First-principles data

crystal & system & theory & remark & result \\
\hline
gas-phase reaction SbH2(OEt) → SbH2(OH) + C2H4 & - & PBE0-D3(BJ) & not checked against measurements & enthalpy of activation at 298 K (one step) 248.4 kJ/mol; single-step entropy of the transition state relative to the reactants at 298 K and 1 bar 13 J/(mol K) \\
gas-phase reaction Hf(CH3O)3Cp + SiH3NHSiH3 → Hf(N(SiH3)2)(CH3O)3 + CpH & second reactant: a molecular model of an imide bridge; surface modeled: silicon nitride & r²SCAN-D4//ωB97X-D3(BJ) & not checked against measurements & H(TS) − H(separated reactants) at 298 K on the singlet (S = 0) surface 76.7 kJ/mol \\
gas-phase oxidative addition of NH$_{3}$ to Ru(C$_{6}$H$_{6}$) to form RuH(C$_{6}$H$_{6}$)(NH$_{2}$) & - & PBE0-D3(BJ)//ωB97X-D3(BJ) (ωB97X-V for some structures) & the same calculation in ωB97M-V missed its lab check on activation energies & activation enthalpy at 298 K relative to the separated reactants on the triplet surface 5.4 kJ/mol \\
gas-phase reaction AsH2(NHtBu) → AsH2(NH2) + Me2C=CH2 & - & PBE0-D3(BJ) & not checked against measurements & enthalpy of activation at 298 K (one step) 266.3 kJ/mol; single-step entropy of the transition state relative to the reactants at 298 K and 1 bar 4 J/(mol K) \\